With r2SCAN+rVV10, we obtain for substitutional Fe on the Co site (FeCo) (site 2 of 3) in Li4Co3OF8 [Cm] (1 in 9) (remark: doubtful: it includes the strain energy of another functional's geometry) a substitution energy of -0.28 eV.

Calculations on S substituting for P in zinc-blende BP [F-43m] (1 in 27) with SCAN (remark: doubtful: it includes the strain energy of another functional's geometry) yield a substitution energy of 1.79 eV.

With PBEsol, we obtain for substitutional Bi on the Sn site (BiSn) in LiNbO3-type manganese metastannate (1 in 8) a substitution energy of 1.33 eV.

Calculations on Al substituting for Si in orthorhombic tridymite (SiO2) [C2221] (1 in 12) with PET-OMat-S (machine-learned potential) yield a substitution energy of 1.74 eV.